First-principles data

| Crystal | Symmetry | System | Method | Remark | Result |
|---|---|---|---|---|---|
| BaIrSn3 | I4mm | iridium-193 Mössbauer spectra | r2SCAN meta-GGA | - | quadrupole splitting (Ir) -0.10 mm/s; field gradient Vzz (Ir) -0.63 ×10²¹ V/m²; field gradient's asymmetry (Ir) 0.00 |
| Zn3In2S6 | P3m1 | electrons | HSE06 with spin–orbit coupling | - | highest power factor over relaxation time (300 K) 1.7 ×10¹⁰ W/(m K² s); highest power factor over relaxation time (600 K) 5.3 ×10¹⁰ W/(m K² s); highest power factor over relaxation time (900 K) 13 ×10¹⁰ W/(m K² s) |
| Zr2Ta3Fe | P63/mmc | - | r2SCAN meta-GGA | - | Curie temperature 198 K |
| GaHfIr | Pnma | - | r2SCAN meta-GGA | - | quadrupole coupling size (Ir) 483 MHz; highest NQR line (Ir) 268 MHz |
| La2WO6 | Pmn21 | W on La's site, site 4b at 0.16 0.01 0.51, in the growth that favours it most | r²SCAN with HSE06 band edges | further charges may be stable | formation energy with Fermi level in mid gap -1.34 eV |
| ordered PtSe0.25S0.75 | P-4m2 | - | HSE06 with spin–orbit coupling | - | undoped conductivity over relaxation time (600 K) 7.3e-06 ×10¹⁸ per Ω m s |
| Bi3InO6 | R-3 | Fe on In's site, site 3a at 0 0 0, in the growth that favours it most | r²SCAN with HSE06 band edges | further charges may be stable | formation energy with Fermi level in mid gap -0.03 eV |
| Sc3ZnZr2 | P4/mmm | - | r2SCAN meta-GGA | The state that began with all its spins parallel has lost its moments, and lies 5.1 meV per spin above this order in r2SCAN, which is far less than parallel spins do in the model. So its spins don't follow the model, and none of these values can be relied on | Curie Weiss temperature -54 K; fastest magnon speed 78 km/s; slowest magnon speed 50 km/s |
| Co on ZnO(000-1) | - | - | r2SCAN meta-GGA | - | interface energy 1.90 J/m² |
| PdPtCuAu | P4mm | - | r2SCAN meta-GGA | - | field gradient Vzz (Pt) -2.21 ×10²¹ V/m²; field gradient's asymmetry (Pt) 0.00 |
| F2OPd2 | I41/amd | - | r2SCAN meta-GGA | - | electron polaron mass 4.5 m_e |
| As2Ca6Ni | P-62m | - | r²SCAN+rVV10 | - | nearest neighbours (Ca–Ni) 2.96 Å; nearest neighbours (Ca–As) 3.00 Å |
| AuCu4 | C2/m | gold-197 Mössbauer spectra | r2SCAN meta-GGA | - | quadrupole splitting (Au) -0.97 mm/s; field gradient Vzz (Au) -9.06 ×10²¹ V/m²; field gradient's asymmetry (Au) 0.25 |
| Au4InSn12 | Im-3 | gold-197 Mössbauer spectra | r2SCAN meta-GGA | - | quadrupole splitting (Au) 0.88 mm/s; field gradient Vzz (Au) 8.27 ×10²¹ V/m²; field gradient's asymmetry (Au) 0.00 |
| SrCaSn | Pnma | electrons | HSE06 with spin–orbit coupling | - | highest power factor over relaxation time (with a coefficient of at least 100 microvolt per K, 600 K) 28 ×10¹⁰ W/(m K² s) |
| Au2IrLa3Mg3 | P-62m | gold-197 Mössbauer spectra | r2SCAN meta-GGA | - | quadrupole splitting (Au) 2.34 mm/s; field gradient Vzz (Au) 22.1 ×10²¹ V/m²; field gradient's asymmetry (Au) 0.00 |